First-principles data

compound, symmetry, theory, result
La₂OS₂, No. 14, r2SCAN, nearest neighbours (La–O) 2.38 Å; nearest neighbours (La–S) 2.92 Å
C₈H₈Ag₂CoN₆O₁₁, No. 2, r2SCAN+rVV10, energy above hull 182 meV/atom; cohesive energy 4.86 eV/atom; density 2.94 g/cm³
ordered Cs₀.₅Na₁.₅TlI₃, No. 12, r2SCAN+rVV10, energy of formation -1.24 eV per atom
Dy₃S₈ScTl₄, No. 166, r2SCAN+rVV10, electron density of states mass 1.6 m_e; effective density of conduction states at 300 K 5.3e+19 per cm³; distance to the next conduction band 0.00 eV; hole mass 0.35 m_e; hole density of states mass 0.41 m_e; effective density of valence states at 300 K 6.6e+18 per cm³
CoGaRhV, No. 216, r2SCAN, states at the Fermi level per eV per atom of its element (V 3d) 0.35; states at the Fermi level per eV per atom of its element (Co 3d) 0.11; states at the Fermi level per eV per atom of its element (Rh 4d) 0.031; states at the Fermi level per eV per atom of its element (Ga 4s) 0.001; states at the Fermi level per eV per atom of its element (Ga 4p) 0.026
Ga₆RhRu₅, No. 71, r2SCAN, mean Bader basin volume (Ru) 16.2 Å³; mean Bader basin volume (Rh) 16.2 Å³; mean Bader basin volume (Ga) 10.8 Å³
LaNi3, R-3m, r2SCAN, density 8.70 g/cm³
Ga₈Pd₂Rh, No. 12, r2SCAN, energy of formation -0.36 eV per atom
SrPo(BO3)2, R-3, r2SCAN, theoretical least direct gap 4.11 eV; theoretical band gap with spin-orbit coupling 3.09 eV
V3Mn4Ge, Pmmm, r2SCAN, mean interband ε2 from 800 to 2500 nm 26
C₂OSc₆, No. 12, r2SCAN, volume 16.8 Å³ per atom
CaFeO₁₀Si₄, No. 130, r2SCAN+U, volume 12.9 Å³ per atom
BaLaO₆Ti₂, No. 123, r2SCAN+U, shear modulus 96.7 GPa; Young's modulus 247 GPa; Poisson ratio 0.28; density 6.20 g/cm³; hydrostatic bulk modulus 184 GPa; universal anisotropy index 0.01
Ni₃Rh₂W, No. 65, r2SCAN, energy of formation -0.07 eV per atom
Al₂MgNi, No. 62, r2SCAN, mean Bader basin volume (Mg) 6.1 Å³; mean Bader basin volume (Ni) 30.5 Å³; mean Bader basin volume (Al) 12.6 Å³
CuLa₂PuS₅, No. 36, r2SCAN, energy of formation -2.04 eV per atom
As₃Ca₄La₂O₂, No. 139, r2SCAN, interband ε2 (3 eV) 6.8; interband ε2 (5 eV) 7.9
ordered In₀.₅Ga₂.₅Sn₂, No. 123, HSE06, theoretical band gap 0.00 eV
Co₂NiPa, No. 123, r2SCAN, energy of formation -0.21 eV per atom
SrMgIr2Si, P4/nmm, r2SCAN, mean interband ε2 from 800 to 2500 nm 26
ordered Cs₀.₅Rb₀.₅TlCl₂, No. 10, r2SCAN+rVV10 shifted to the HSE06 gap, refractive index at 589 nm (perpendicular to the bc plane) 1.83; refractive index at 589 nm (along b) 1.84; refractive index at 589 nm (along c) 1.84
CaCuSn, No. 44, r2SCAN, resistivity times mean free path along worst axis 43.9 ×10⁻¹⁶ Ω m²
Co₂La₆Zn, No. 71, r2SCAN, "electrons per atom (filled shells, La 5d) 2.4; band centre from the Fermi level (filled shells, La 5d) -1.37 eV; electrons per atom (filled shells, La 4f) 0.2; band centre from the Fermi level (filled shells, La 4f) -1.17 eV; electrons per atom (filled shells, Co 3d) 7.9; band centre from the Fermi level (filled shells, Co 3d) -1.67 eV"
o-LuMnO₃, -, r2SCAN+U, energy of formation -3.00 eV per atom